[r2SCAN on HSE06 geometries] aluminum nitride, germanium–germanium defect pair (GeAl–GeAl), charge +1, spin 1/2, about Cs symmetry, nucleus: Al with 4 N at 1.87 to 1.89 Å, 3.17 Å from the atom with the most spin, mean of 2 alike (remark: this charge is never the stable one; the isotropic part lacks core polarization): isotropic component of the aluminum-27 hyperfine interaction = -8.90 MHz, b(²⁷Al) = (A∥ − A_iso)/2 = -0.30 MHz